{"formula": "BaCaSn", "case": "thin film exposing the (001) face, about 10 Å thick, with Pd for the outermost Ba", "xc": "LDA", "density of states within about 0.2 eV of the Fermi level [states/eV per atom]": 0.593}
{"formula": "CaPt2Ga2(100) surface", "sg": "#139", "case": "6.1 Å film", "xc": "MS-B86bl", "remark": "doubtful", "density of states within about 0.2 eV of the Fermi level [states/eV per atom]": 0.359}